formula & space group & functional & remark & total magnetic moment per atom [μ_B/atom] \\
\hline
Gd$_{3}$NTe$_{3}$ & Pnma, orthorhombic & r2SCAN & the magnetic order is undecided & 1.00 \\
InBO3 & P6322 & HSE06 & - & 0.00 \\
Ca$_{2}$Cd$_{2}$As$_{2}$Se & R-3m, rhombohedral & r2SCAN+rVV10 & - & 0.00 \\
Cu$_{2}$ZnSiSe$_{4}$ & P-42m, tetragonal & r2SCAN & - & 0.00 \\